Simulation summary

compound & space group & theory & lattice constant a [Å] & lattice parameter c [Å] \\
\hline
hexagonal Sc₃Co₂Al₄ intermetallic & No. 174 & r²SCAN & 7.266 & 3.235 \\